ordered Al₀.₅In₀.₅ (space group R3̄m, No. 166) | GGA-PBEsol | heat of formation: 0.2 eV atom⁻¹
Zr₂VRe₃ (space group P6₃/mmc, No. 194) | GGA-PBE | heat of formation: -0.4 eV atom⁻¹
Ca₂Ni₇P₄ (space group Pmn2₁, No. 31) | GGA-PBE | heat of formation: -0.8 eV atom⁻¹
Co₃Ni₃Sb₂ (space group P4mm, No. 99) | PET-OMat-S (machine-learned potential) | heat of formation: 0.0 eV atom⁻¹
Pb2SSe (space group P2/m) | r²SCAN (remark: doubtful: it includes the strain energy of another functional's geometry) | heat of formation: -0.7 eV atom⁻¹
WHfS₂Se₂ (space group Pm, No. 6) | r²SCAN+D3(BJ) | heat of formation: -1.0 eV atom⁻¹
B₄N₃P (space group Pmm2, No. 25) | r²SCAN (remark: doubtful: it includes the strain energy of another functional's geometry) | heat of formation: -0.6 eV atom⁻¹
CoZrP₂ (space group P4/nmm, No. 129) | GGA-PBEsol | heat of formation: -1.1 eV atom⁻¹